Task: estimate the rev-vdW-DF2 result for HNiS2 (Pmn21).
Answer: density of states within about 0.2 eV of the Fermi energy 0.268 states/eV per atom

Q: What does PBEsol+D3(BJ) give for Cu2GeP2 (I-42d) (constrained to the Cu2SiP2 lattice)?
A: The density of states within about 0.2 eV of the Fermi energy is 0.037 states/eV per atom.

Q: What does r2SCAN+D3(BJ) give for Ti2PtSe6 (C2/m) (at 4.5 GPa)?
A: The density of states within about 0.2 eV of the Fermi energy is 0.125 states/eV per atom.

Q: What does TASK give for rock-salt zinc telluride?
A: The density of states within about 0.2 eV of the Fermi energy is 0.367 states/eV per atom and the average electron speed at the Fermi level is 6.063 10⁵ m/s.

Task: estimate the DFT (PBEsol) result for CdAuSn (F-43m).
Answer: density of states within about 0.2 eV of the Fermi energy 0.309 states/eV per atom and average electron speed at the Fermi level 11.05 10⁵ m/s

Q: What does hybrid DFT (HSE06) give for HfTi5C4 (P3m1) (at 4 GPa)?
A: The density of states within about 0.2 eV of the Fermi energy is 0.208 states/eV per atom.

Q: What does TM give for CaTiRhP2 (I-4m2) (on the lattice of CaMnRhP2)?
A: The density of states within about 0.2 eV of the Fermi energy is 0.870 states/eV per atom.

Task: estimate the HSEsol result for hcp iron (P63/mmc) (+3% strain along the [1-100] axis, no transverse cell relaxation).
Answer: density of states within about 0.2 eV of the Fermi energy 0.818 states/eV per atom, average electron speed at the Fermi level 5.165 10⁵ m/s, elastic strain energy 17.67 meV atom⁻¹ and uniaxial stress (+ tensile, − compressive) 18.95 GPa

Q: What does hybrid DFT (HSE06) give for CuSiP2 (I-42d)?
A: The density of states within about 0.2 eV of the Fermi energy is 0.462 states/eV per atom.

Task: estimate the HISS result for YRu2GeP (I4mm).
Answer: density of states within about 0.2 eV of the Fermi energy 0.254 states/eV per atom

Q: What does r2SCAN+rVV10 give for Ti3CoPd2Ge3 (Amm2)?
A: The density of states within about 0.2 eV of the Fermi energy is 0.760 states/eV per atom.

Q: What does vdW-DF-C09 give for IrCo5 (P-62m) (strained +3.6% in shear between [1-100] and [0001])?
A: The density of states within about 0.2 eV of the Fermi energy is 1.352 states/eV per atom, the near-EF spin polarization is 2.29 % and the maximum spin magnetic moment on a single atom is 1.588 Bohr magnetons.

Task: estimate the DFT (LDA) result for MgPt2 (Fd-3m).
Answer: density of states within about 0.2 eV of the Fermi energy 0.674 states/eV per atom

Task: estimate the r2SCAN+rVV10 result for Sc4AgNi2Hg (R-3m).
Answer: density of states within about 0.2 eV of the Fermi energy 0.661 states/eV per atom

Q: What does DFT (PBEsol) give for CoFeAl (I4mm)?
A: The density of states within about 0.2 eV of the Fermi energy is 0.657 states/eV per atom, the average electron speed at the Fermi level is 3.134 10⁵ m/s, the near-EF spin polarization is -32.30 % and the maximum spin magnetic moment on a single atom is 2.049 Bohr magnetons.

Q: What does MS2 give for VNi2Al (Fm-3m)?
A: The density of states within about 0.2 eV of the Fermi energy is 0.764 states/eV per atom and the average electron speed at the Fermi level is 2.785 10⁵ m/s.

Q: What does DFT (r2SCAN) give for NbO (Pm-3m) (-0.75% uniaxial strain along [111])?
A: The density of states within about 0.2 eV of the Fermi energy is 0.333 states/eV per atom, the elastic strain energy is 0.740 meV atom⁻¹ and the uniaxial stress (+ tensile, − compressive) is -2.369 GPa.

Task: estimate the DFT (PBEsol) result for MgPd3Cu2 (P-3m1) ((10-10)-plane biaxial strain: +4.5%) (remark: doubtful: the k-mesh, or the interpolation on it, may be too coarse).
Answer: density of states within about 0.2 eV of the Fermi energy 0.241 states/eV per atom

Q: What does AM05 give for Sc3Sb2Te (P-3m1) (constrained to the Y3Sb2Te lattice)?
A: The density of states within about 0.2 eV of the Fermi energy is 0.472 states/eV per atom.

Q: What does optB86b-vdW give for Ni3In (Pm-3m) (+4.5% shear strain between [001] and [110])?
A: The density of states within about 0.2 eV of the Fermi energy is 1.045 states/eV per atom, the average electron speed at the Fermi level is 2.294 10⁵ m/s, the near-EF spin polarization is -47.35 %, the maximum spin magnetic moment on a single atom is 0.249 Bohr magnetons, the elastic strain energy is 7.873 meV atom⁻¹ and the σ_shear is 4.394 GPa.

Q: What does DFT (r2SCAN) give for IrNi6Au (P4/mmm)?
A: The density of states within about 0.2 eV of the Fermi energy is 1.088 states/eV per atom, the near-EF spin polarization is -64.63 % and the maximum spin magnetic moment on a single atom is 0.927 Bohr magnetons.

Q: What does rMS-RPBEl give for TaPd6Bi (P4/mmm)?
A: The density of states within about 0.2 eV of the Fermi energy is 0.633 states/eV per atom.

Task: estimate the hybrid DFT (HSE06) result for Nb7Co (Pm-3).
Answer: density of states within about 0.2 eV of the Fermi energy 0.698 states/eV per atom

Task: estimate the HSEsol result for IrCu4Al5 (P4/mmm).
Answer: density of states within about 0.2 eV of the Fermi energy 0.238 states/eV per atom

Q: What does rev-vdW-DF2 give for ordered GeSSe0.5Te0.5 (Cm) (under 1 GPa)?
A: The density of states within about 0.2 eV of the Fermi energy is 0.325 states/eV per atom.

Task: estimate the DFT (PBEsol) result for Fe3Ge (Fm-3m).
Answer: density of states within about 0.2 eV of the Fermi energy 0.760 states/eV per atom, average electron speed at the Fermi level 2.706 10⁵ m/s, near-EF spin polarization -21.24 %, GH 82.49 GPa, aggregate Young's modulus Y (VRH) 220.2 GPa and elastic constant C11 268.4 GPa

Q: What does MS-B86bl give for Al4As3N (Pm-3m)?
A: The density of states within about 0.2 eV of the Fermi energy is 0.352 states/eV per atom.

Q: What does DFT (r2SCAN) give for V3Fe4 (I4/mmm) (+2% (001) biaxial strain, out-of-plane dimension fixed) (remark: doubtful)?
A: The density of states within about 0.2 eV of the Fermi energy is 0.465 states/eV per atom, the near-EF spin polarization is -6.60 % and the maximum spin magnetic moment on a single atom is 2.506 Bohr magnetons.

Q: What does DFT (PBEsol) give for HfMn2As2 (I4/mmm)?
A: The density of states within about 0.2 eV of the Fermi energy is 0.815 states/eV per atom, the GH is 59.03 GPa, the aggregate Young's modulus Y (VRH) is 159.9 GPa, the elastic constant C11 is 258.3 GPa, the elastic constant C12 is 133.4 GPa and the elastic constant C13 is 144.4 GPa.

Q: What does hybrid DFT (HSE06) give for Pt2FeCo (Imm2)?
A: The density of states within about 0.2 eV of the Fermi energy is 0.418 states/eV per atom, the near-EF spin polarization is -39.01 % and the maximum spin magnetic moment on a single atom is 3.449 Bohr magnetons.

Q: What does DFT (PBEsol) give for HfZn (P4/nmm)?
A: The density of states within about 0.2 eV of the Fermi energy is 0.612 states/eV per atom, the average electron speed at the Fermi level is 4.071 10⁵ m/s, the GH is 56.36 GPa, the aggregate Young's modulus Y (VRH) is 144.9 GPa, the elastic constant C11 is 180.2 GPa and the elastic constant C12 is 61.05 GPa.

Q: What does DFT (PBEsol) give for rock-salt gallium(II) telluride (Fm-3m)?
A: The density of states within about 0.2 eV of the Fermi energy is 0.388 states/eV per atom and the average electron speed at the Fermi level is 11.72 10⁵ m/s.